Computed values

[PBEsol] ZrPdSi (space group P63mc): bulk modulus = 161 GPa
[SevenNet-0 (machine-learned potential)] CaZn2O3 (space group Immm): bulk modulus = 123 GPa
[HSE06] NbAlN (space group P4/nmm, No. 129) (remark: doubtful: the cell is unstable against strain in DFT): bulk modulus = 158 GPa
[PBEsol] Sr2RhCoN (space group P4/mmm, No. 123): bulk modulus = 70 GPa
[MACE-MPA-0 (machine-learned potential)] BaLi2SiS3Se (space group P1, No. 1): bulk modulus = 42 GPa
[r2SCAN] Ga4SnSb2Se (space group I-42m, No. 121): bulk modulus = 51 GPa
[PET-OMAD-S (machine-learned potential)] YScTl2Te4 (space group P2/m, No. 10): bulk modulus = 36 GPa
[r2SCAN] Hg3CdS2Se2 (space group Cmm2, No. 35): bulk modulus = 54 GPa
[r2SCAN] Hf2MoCd (space group P4/mmm, No. 123), at the lattice parameters of Hf2MoIn: bulk modulus = 121 GPa
[PET-OMat-S (machine-learned potential)] CdPb2SnS4 (space group C2/m), on the lattice of MgPb2SnS4: bulk modulus = 62 GPa
[PBEsol] Ge3Sn2Se2Te3 (space group C2/m, No. 12): bulk modulus = 52 GPa
[r2SCAN] AgCuAlInS4 (space group I-4, No. 82): bulk modulus = 74 GPa
[HSE12s] Nb2Ir2GaBi (space group I-42d, No. 122): bulk modulus = 190 GPa
[PET-MAD-S 1.6 (machine-learned potential)] Mg4Zn3CdS8 (space group C2, No. 5): bulk modulus = 65 GPa
[PBEsol] CoNi5 (space group P-62m, No. 189): bulk modulus = 232 GPa
[vdW-DF2] ZrInAl2 (space group P4/mmm, No. 123): bulk modulus = 72 GPa